First-principles data

According to r²SCAN, from the optical spectrum, CsNdCuTe₃ [Cmcm] has a free-carrier plasma energy of 1.79 eV. At the r²SCAN, from the optical spectrum level, Cu₃GaS₄ [P222₁] shows a free-carrier plasma energy of 2.69 eV. According to r²SCAN, from the optical spectrum, Sn₂TaSe₂ [P6₃/mmc] has a free-carrier plasma energy of 4.84 eV. At the r²SCAN, from the optical spectrum level, Ca₃Ta₂N₄ [P3̄m1] shows a free-carrier plasma energy of 4.62 eV. According to r²SCAN+rVV10, from the optical spectrum, AlTiN₂ [R3̄m] has a free-carrier plasma energy of 5.28 eV. At the r²SCAN, from the optical spectrum level, Cs₈Rb₉O₄ [P3̄] (wavelength: 633, thickness: 10) shows a free-carrier plasma energy of 2.55 eV. At the r²SCAN, from the optical spectrum level, Cs3KGe [I-43m] (wavelength: 555, thickness: 200) shows a free-carrier plasma energy of 1.54 eV. According to r²SCAN, from the optical spectrum, Cs₂Au₃ [Immm] has a free-carrier plasma energy of 3.16 eV. At the r²SCAN, from the optical spectrum level, Hf2Ni2Sn [P42/mnm] shows a free-carrier plasma energy of 2.41 eV. According to r²SCAN, from the optical spectrum, NbTeS₄ [P2₁/c] has a free-carrier plasma energy of 3.58 eV. At the r²SCAN, from the optical spectrum level, VRuRh5Ir [Immm] shows a free-carrier plasma energy of 7.06 eV. According to r²SCAN+rVV10, from the optical spectrum, Ba16NiZn2Si29 [Pmm2] (wavelength: 633, thickness: 10) has a free-carrier plasma energy of 2.79 eV. According to r²SCAN, from the optical spectrum, FeCo₂Si₆ [Cmcm] has a free-carrier plasma energy of 3.64 eV. At the r²SCAN, from the optical spectrum level, Li4Au2InSn [P4/mmm] shows a free-carrier plasma energy of 7.99 eV. According to r²SCAN+rVV10, from the optical spectrum, Ba₄Bi₃F₄ [I4/mmm] has a free-carrier plasma energy of 4.88 eV. At the r²SCAN, from the optical spectrum level, Hf2Zr3N4 [P-3m1] shows a free-carrier plasma energy of 3.98 eV. According to r²SCAN, from the optical spectrum, Y3GeS2 [Immm] has a free-carrier plasma energy of 4.14 eV. According to r²SCAN+rVV10, from the optical spectrum, NaSc₂S₃ [P3̄m1] has a free-carrier plasma energy of 3.16 eV. According to r²SCAN, from the optical spectrum, CaAl₃ [R3̄m] has a free-carrier plasma energy of 4.33 eV. According to r²SCAN, from the optical spectrum, BaLaVMoO₆ [F4̄3m] has a free-carrier plasma energy of 2.68 eV. At the r²SCAN, from the optical spectrum level, NbSe₅ [Cmcm] shows a free-carrier plasma energy of 3.44 eV. According to r²SCAN, from the optical spectrum, Na₃Li₂₉Cu₁₀Al₂₂ [I4̄3m] has a free-carrier plasma energy of 4.47 eV. At the r²SCAN, from the optical spectrum level, NaW₃O₈ [Pmma] shows a free-carrier plasma energy of 3.88 eV. At the r²SCAN+rVV10, from the optical spectrum level, Sr7LaBi6Br2 [P4/mmm] shows a free-carrier plasma energy of 2.31 eV.